First-principles data

intermetallic Ni4Au2Sn7 (100) surface [C2/m, No. 12], slab thickness = 13.2 Å | PBEsol | density of states within about 0.2 eV of the Fermi energy 0.463 states/eV per atom